AgZn$_2$Ga (space group R3m), +3.38% shear strain between [1-100] and [11-20] / N12 / theoretical band gap 0.00 eV
tetragonal H$_4$NBr / DD-r2SCANH / theoretical band gap 7.34 eV
BaZn2AlGe (space group Imm2) / r2SCAN / theoretical band gap 0.00 eV
Zn$_6$S$_5$Te (space group Cm), +1% uniaxial strain along [010] / optPBE-vdW / theoretical band gap 0.85 eV
LiAg$_3$I$_4$ (space group I$\bar{4}$2m) / r2SCAN+rVV10 / theoretical band gap 2.38 eV
Ba2CaSeO6 (space group Fm-3m), on the lattice of Ba2SrSeO6 / HSE06 / theoretical band gap 3.98 eV
Zr$_6$C (space group P$\bar{3}$1m) / AM05 / theoretical band gap 0.00 eV
MgZn5O6 (space group P3m1) / PBEsol+U / theoretical band gap 2.08 eV
GaBP$_2$ (space group Cm) / HSEsol / theoretical band gap 1.23 eV
BaSrPdAg (space group Amm2), +2% biaxial strain in the (001) plane / HSE06 / theoretical band gap 0.00 eV
Y$_2$ScInN$_4$ (space group Pmmm), at 5 GPa / DD-RSH-CAM / theoretical band gap 1.73 eV
Sc$_3$Co$_2$Ga (space group P4/mmm), -2.4% uniaxial strain along [001] / HSE06 / theoretical band gap 0.00 eV